## Sr4ScV3O12 in Im-3m, double counting: following, bands: r2scan, kelvin: 600
r2SCAN+DMFT at 600 K, paramagnetic results
band gap of the paramagnetic state from DMFT: 0.0 eV
DMFT long-time local moment along one axis in the paramagnetic state, maximum over sites: 0.53 μ_B
largest DMFT instantaneous local moment m_inst along the spin quantisation axis: 1.49 μ_B

## ZnHfRuO6 in P2/c
r2SCAN results
E_f: -1.98 eV atom⁻¹

## Ti3Nb2Mn5 in P4/mmm
r2SCAN results
volume: 13.9 A^3/atom

## Ga2HfTaN5 in Pm
r2SCAN results
E_f: -1.06 eV atom⁻¹

## Ta6P in Cmcm, no spin
r2SCAN+rVV10 results
density ρ: 15.51 g/cm^3
atomization energy per atom: 8.05 eV atom⁻¹
DOS at EF: 0.481 per eV per atom

## β-MnO2 in P42/mnm
r2SCAN+U results
density ρ: 5.21 g/cm^3
measured: density = 5 g/cm³ (pyrolusite, specific gravity)

## L12 MnPd3 in Pm-3m
r2SCAN results
E_f: -0.36 eV atom⁻¹

## AlHfO2(BO3) in C2/c
r2SCAN results
density ρ: 6.42 g/cm^3
signed distance to the hull of all other phases (positive above): 60 meV/atom
atomization energy per atom: 7.01 eV atom⁻¹

## CoSn in P4/nmm
r2SCAN results
volume: 18.7 A^3/atom

## MnCu7Al2Si2 (210) in P2/c
r2SCAN results
WF: 4.37 eV

## Ge2SiP4 in I-4
r2SCAN+rVV10 results
E_f: -0.04 eV atom⁻¹

## GeSe3S in P1
r2SCAN+rVV10 results
calculated minimum direct band gap: 1.30 eV

## Ti4Cr2AlC5 in P63/mmc
PBEsol results
calculated band-gap energy: 0.00 eV

## Li2PtS3 in P-31m
r2SCANh results
volume: 16.2 A^3/atom

## BaCuCdAlSe4 (110) in I-4
r2SCAN+rVV10 results
E_surf: 0.60 J m-2

## Fe2Al2Si3 in Pc
r2SCAN results
remark: the magnetic order is undecided
total magnetic moment per atom: 0.00 μB per atom